DFT results

revPBE+D3(BJ) gives a sheet of 2H-SnS2 [P-3m1] (2 layers) a theoretical band-gap energy of 1.36 eV. As measured, SnS2 (P-3m1) has a band gap of 2.27 eV (monolayer).